Simulation summary

[r2SCAN+rVV10 with HSE06 band edges] R-3m RbErO2(10-14) on I-42d CuGaS2(110) (remark: 4f levels left out): valence band step from the substrate to the film = -0.914 eV, conduction band step from the substrate to the film = 1.99 eV
[r2SCAN+rVV10 with HSE06 band edges] F-43m InAs(110) on Fm-3m Na2Se(111): valence band step from the substrate to the film = 0.867 eV, conduction band step from the substrate to the film = -1.79 eV